First-principles data

- bare Mo(110) surface, reaction GaMe3 → C3H8Ga* + H* (by C-H scission; GaMe3 = trimethylgallium) at a full inhibitor layer of (dimethylamino)trimethylsilane (bound by SiMe3(NMe2) → SiC5H14N* + ½ H2; 2.0 per nm²), 1.54 nm² surface unit cell: rev-vdW-DF2//r2SCAN+rVV10 (remark: not checked against measurements; other bonds change too; the inhibitors move aside, over an unknown barrier) ΔE_r for forming the adsorbed products from the non-interacting reactants -1.72 eV
- CH3CHNCH3(a) → CH3CNCH3(a) + H(a) on the Ru(10-11) facet: optB88-vdW//rev-vdW-DF2 (remark: not checked against measurements) reaction energy E_rxn, non-interacting separate adsorbates -0.65 eV